Simulation summary

crystal & symmetry & case & theory & remark & result \\
\hline
OH-terminated α-cristobalite SiO2(101) with 4.9 single Si-OH groups per nm² & - & band of the Si-O stretch of OH bonded to Si (mixed with the bend of OH bonded to Si; motion of the slab's own bonds; 9 modes per cell) at the reacting site before the step O-SiMe3* + AlCl3 → O-AlCl2* + SiMe3Cl (earlier: SiMe3(NMe2) binds at O-H and loses NMe2 as HNMe2), 1.6 nm² surface cell & DFT-PBEsol & - & average length of the stretching bonds 1.642 Å \\
ZnF2(101) surface & - & reaction Zn* + 2 F* + Sn(acac)2(g) → Zn vacancy + ZnF(acac)(g) + SnF(acac)(g) at a top Zn atom (originally bonded to 5 F), 1.32 nm² supercell & HSE06-D3(BJ)//r²SCAN+rVV10 & r2SCAN+rVV10 missed its lab check on which materials etch & energy of the overall reaction per atom removed 2.70 eV \\
ferroelectric LiNbO3 & R3c & Mn on Li's site & DFT-r2SCAN & this charge state isn't settled & m_loc(Mn), q = +5, PAW-sphere projection 1.96 μB; m_loc(Mn), q = +4, PAW-sphere projection 2.44 μB; m_loc(Mn), q = +3, PAW-sphere projection 2.83 μB; m_loc(Mn), q = +2, PAW-sphere projection 3.66 μB; m_loc(Mn), q = +1, PAW-sphere projection 4.41 μB; m_loc(Mn), q = 0, PAW-sphere projection 4.40 μB \\
N_O-H complex near the a-HfO2/a-In2O3 interface & - & 5.5 angstroms inside the In2O3 (amorphous) from interface 1 & HISS & one site in one model; a metastable level in HSE06; the passivant doesn't stay bonded at the defect; its depth differs with its charge; the same calculation in HSE06 missed its lab check & (+1/0) charge transition level above the VBM of amorphous In2O3 1.86 eV \\
Sc-doped antipolar orthorhombic Pbca Hf0.5Zr0.5O2 with 12.5% Sc on the cation sites and 3.12% charge-compensating O vacancies on the O sites & - & epitaxial constraint: polar phase (001), biaxial strain -2%, orientation of lowest energy for this phase, 1 SQS, Hf14Zr14Sc4O62 & r²SCAN+rVV10 & - & V per cation 33.03 Å3; σ∥ (mean in-plane stress, tensile positive) -2.2 GPa \\
pristine (001) facet of m-ZrO2 & - & surface Zr atom (bonded to 4 O, and to Cl of the adsorbate; 0.5 Å below the adsorbate-free surface's top heavy atom) beside reacted MoO2Cl2 (split into ClMoO2 (on O and Zr) and Cl (on Zr)), θ = 0.93 nm⁻² & PBEsol ΔSCF on r²SCAN+rVV10 geometries & its lab check passed, but had no case like this; the surface is metastable, as it has a lower form; other products may be lower; less sure for a transition metal in a compound & Zr 3d5/2 CLS relative to the substrate component 0.10 eV \\
gaseous AsF5 & - & name: arsenic pentafluoride & binary-encounter-Bethe (BEB) theory on G0W0 levels//ωB97X-D3(BJ) & not checked against measurements & σ_ion (total, electron impact, 500 eV) 5.13 Å²; σ_ion (total, electron impact, 1000 eV) 3.29 Å² \\
zinc-blende InP & F-43m & In on P's site, in its lowest form at each charge & DD-r²SCAN & - & V_rel (q = +1, EF = VBM) 20.1 Å3; relaxation volume ΔV_rel of the +1 charge state, Fermi energy at the conduction band edge 34.2 Å3; change in formation energy per unit tensile biaxial strain in the (001) plane for charge state +1 with the Fermi level at the valence band maximum -81 meV/%; strain sensitivity of the charged-state formation energy at the VBM, q = +1, uniaxial tensile stress along [110], signed per unit tensile strain -40 meV/% \\